PBEsol on HSE06 geometries gives a Ru_{Al} center in corundum (Al2O3) (charge +1, spin 1, about C1 symmetry, nucleus: Ru with 6 O at 1.93 to 1.99 Å, part of the defect and with the most spin) a spin-up minus spin-down electron count in the atom's Voronoi cell of 1.408 electrons.
ωB97X-D3(BJ) predicts that TiI4 + Ga(CH3)3 → Ti(CH3)I3 + Ga(CH3)2I (gas-phase ligand exchange) has a reaction entropy ΔS_r (298 K, 1 bar) of 22.5 J/(mol K) and a ΣZPE(products) − ΣZPE(reactants) of -0.6 kJ/mol.
PW6B95-D3(BJ)//ωB97X-D3(BJ) gives IrCl3 + SiH2I2 → IrCl2I + SiH2ClI (gas-phase ligand exchange) (remark: not checked against measurements; strong spin-orbit coupling is left out) a Δ‡H at 298 K (triplet PES, referenced to separated reactants) of -54.2 kJ/mol.
PBEsol ΔSCF on r2SCAN+rVV10 geometries predicts that a surface Ti atom (bonded to 3 O and H, and to Cl of the adsorbate; 0.6 Å above the adsorbate-free surface's top heavy atom) beside intact adsorbed TaCl5 on fully oxygen-covered TiN(111), with the O adatoms extending the N sublattice and a third of them carrying H (coverage = 1.08/nm2) (remark: its lab check passed, but had no case like this; an idealized termination; its calibration, in a metal, may not carry over; a bond of the surface opens) has a Ti 2p3/2 core-level binding energy relative to E_F (calibrated against one experimental peak) of 455.75 eV.
r2SCAN gives cleavage along a (001) plane doped with Si at Mo sites in MoSi2 [I4/mmm, tetragonal] (C11b structure, 2.44 Si per nm² or 1 per 4 primitive cells of the plane, neutral cell, cut between atomic planes 1.33 Å apart, with Si outermost on both sides, with Si on the relaxed surface after cleaving) a net Bader charge of silicon of -0.17 e, a nearest-neighbour Si-Si distance of 2.438 Å and a signed perpendicular distance Δz of Si above the outermost atom of the host of -1.52 Å.
r2SCAN gives diffusion of F along the Cu(111)–TaN(0001) coincidence boundary, with N-terminated WC-type TaN (commensurate 4:3 interface supercell, rotated 30°, TaN strained -0.6%/-0.6%) (remark: this method missed its lab check; an idealized interface; some host atoms leave their sites in the lowest form) an energy of the segregated solute minus that at its most stable site in bulk Cu of -0.66 eV.
HSE06 gives a regular Si atom (as a self-trapping site) near the interface of SiO2 on Si3N4 (2.4 Å into the amorphous Si3N4 from interface 1, at a site bonded to 4 N) (remark: one site in one model; this method missed its lab check) a vertical defect level above the valence band edge of amorphous Si3N4, charge state -1 to 0 of 1.82 eV, a reorganization energy in the final charge state, q = -1 → 0 of 1.55 eV and a ΔQ = (Σ m_i ΔR_i²)^½ between charge states 0 and -1 of 3.5 amu^½ Å.
r2SCAN predicts that GaN:Mg,Si (16.7 and 16.7 cat%, respectively), layered hexagonal structure with the layers fixed flat (0% biaxial strain relative to the wurtzite phase's (0001) plane, one Ga32Mg8Si8N48 SQS cell) (remark: not checked against measurements) has an energy relative to the wz film of 522.5 meV per formula unit.